First-principles data

At the harmonic transition-state theory on r2SCAN+rVV10//rev-vdW-DF2 level, AlH3Cl* → AlH2Cl* + H* on Mo(110) (remark: the same calculation in rev-vdW-DF2 missed its lab check on barriers; a bond is so stretched that an adsorbate may be little more than its pieces; the program warned about an electronic state; the barrier may be too low, as DFT didn't follow the whole path) shows a log10 of the rate constant of the forward reaction in s⁻¹ at 200 °C of 8.4, a log10 of the rate constant of the forward reaction in s⁻¹ at 300 °C of 9.2 and a log10 of the rate constant of the forward reaction in s⁻¹ at 400 °C of 9.8.
According to harmonic transition-state theory on RPBE//rev-vdW-DF2, the dissociation of CH2N* into CH2* and N* on Si-terminated hexagonal MoSi2(10-11) has a log10 of the rate constant of the forward reaction in s⁻¹ at 200 °C of 4.9, a log10 of the rate constant of the forward reaction in s⁻¹ at 300 °C of 6.5, a log10 of the rate constant of the forward reaction in s⁻¹ at 400 °C of 7.5 and a log10 of the reverse rate constant in s⁻¹ at 300 °C, per site at unit coverages of 2.1.
According to harmonic transition-state theory on RPBE//rev-vdW-DF2, the reaction CH2CH(CH2)O* → CH2CHCH2* + O* on Ir(111) has a log10 of the rate constant of the forward reaction in s⁻¹ at 200 °C of 0.7, a log10 of the rate constant of the forward reaction in s⁻¹ at 300 °C of 3.0, a log10 of the rate constant of the forward reaction in s⁻¹ at 400 °C of 4.5 and a log10 of the reverse rate constant in s⁻¹ at 300 °C, per site at unit coverages of -1.2.
According to harmonic transition-state theory on optB88-vdW//rev-vdW-DF2, the reaction cyclo[C(C(C)(CH2))CCC(CH2)CHCH]* → cyclo[C(CH2)CCCCHCH]* + CH2CC* on Ru(10-15) (remark: the same calculation in rev-vdW-DF2 missed its lab check on barriers) has a log10 of the rate constant of the forward reaction in s⁻¹ at 200 °C of -1.4, a log10 of the rate constant of the forward reaction in s⁻¹ at 300 °C of 1.2, a log10 of the rate constant of the forward reaction in s⁻¹ at 400 °C of 3.0 and a log10 of the reverse rate constant in s⁻¹ at 300 °C, per site at unit coverages of 4.7.
At the harmonic transition-state theory on optB88-vdW//rev-vdW-DF2 level, the reaction of adsorbed BCl with adsorbed H to form adsorbed HCl and adsorbed B on rhodium (111) (remark: the same calculation in rev-vdW-DF2 missed its lab check on barriers) shows a 200 °C forward rate constant per site at unit coverages, log10(k/s⁻¹) of -8.3, a 300 °C forward rate constant per site at unit coverages, log10(k/s⁻¹) of -4.5, a 400 °C forward rate constant per site at unit coverages, log10(k/s⁻¹) of -1.8 and a log10 of the reverse rate constant in s⁻¹ at 300 °C, per site at unit coverages of 9.5.
At the harmonic transition-state theory on RPBE//rev-vdW-DF2 level, CH2C(CH2)O* → CH2C(CH)O* + H* on Cu(111) shows a log10 of the rate constant of the forward reaction in s⁻¹ at 200 °C of -4.6, a log10 of the rate constant of the forward reaction in s⁻¹ at 300 °C of -1.5, a log10 of the rate constant of the forward reaction in s⁻¹ at 400 °C of 0.6 and a log10 of the reverse rate constant in s⁻¹ at 300 °C, per site at unit coverages of 7.8.
According to harmonic transition-state theory on r2SCAN+rVV10//rev-vdW-DF2, the reaction Ta(N(CH3)2)2* + H* → Ta(N(CH3)2)* + HN(CH3)2* on Al-terminated Al3Ta(110) (remark: the same calculation in rev-vdW-DF2 missed its lab check on barriers; the saddle is only one stage's, and another may be higher; DFT didn't follow the whole path) has a 200 °C forward rate constant per site at unit coverages, log10(k/s⁻¹) of -0.7, a 300 °C forward rate constant per site at unit coverages, log10(k/s⁻¹) of 1.9, a 400 °C forward rate constant per site at unit coverages, log10(k/s⁻¹) of 3.8 and a log10 of the reverse rate constant in s⁻¹ at 300 °C, per site at unit coverages of 4.7.
According to harmonic transition-state theory on RPBE//rev-vdW-DF2, IrH(PF3)4(ads) → Ir(PF3)4(ads) + H(ads) on IrAl(110) with mixed Al/Ir termination (remark: no saddle, as the path falls straight to the products; further bonds break past the saddle; the reactant is unbound in this method, so this means little) has a log10 of the rate constant of the forward reaction in s⁻¹ at 200 °C of 4.1, a log10 of the rate constant of the forward reaction in s⁻¹ at 300 °C of 5.5 and a log10 of the rate constant of the forward reaction in s⁻¹ at 400 °C of 6.6.